| formula | space group | system | functional | frequency below which phonons contribute 50% of κ_L [cm-1] | frequency below which phonons contribute 90% of κ_L [cm-1] |
|---|---|---|---|---|---|
| GaCr₃HfSe₈ | R3m, rhombohedral | at 600 kelvin | DFT-r2SCAN | 33 | 75 |
| Zn2Fe(PO4)2 | P-1 | at 300 K | r²SCAN+U | 56 | 162 |
| κ-Ga₂O₃ | - | at 300 kelvin | DFT-r2SCAN | 55 | 218 |
| Ru₂B₃ | P6₃/mmc, hexagonal | at 600 kelvin | DFT-r2SCAN | 163 | 240 |
| W₇MoSe₁₆ | P6̄m2, hexagonal | at 300 kelvin | r²SCAN+rVV10 | 59 | 103 |
| Rb2TcF6 | P-3m1 | at 300 K | DFT-r2SCAN | 51 | 223 |
| Ba3SiS5 | Pnma | at 600 K | r²SCAN+rVV10 | 33 | 87 |
| BiRhTiO₆ | P312, trigonal | at 300 kelvin | DFT-r2SCAN | 61 | 156 |
| BaMg₂Se₃ | Immm, orthorhombic | at 300 kelvin | r²SCAN+rVV10 | 53 | 158 |
| InMoO₄ | P2₁/c, monoclinic | at 300 kelvin | r²SCAN+U | 65 | 192 |
| K₂Mo₂O₇ | P1̄, triclinic | at 300 kelvin | DFT-r2SCAN | 42 | 362 |
| Ti2Ni2GeSb | I-42d | at 600 K | DFT-r2SCAN | 74 | 161 |
| CsYbS₂ | P6₃/mmc, hexagonal | at 600 kelvin | r²SCAN+rVV10 | 58 | 100 |
| D019 Ti3In | P63/mmc | at 600 K | DFT-r2SCAN | 85 | 192 |
| Ca2GeO4 | Pnma | at 600 K | DFT-r2SCAN | 67 | 159 |
| Sr₃InCrO₆ | R3̄c, rhombohedral | at 300 kelvin | r²SCAN+U | 65 | 175 |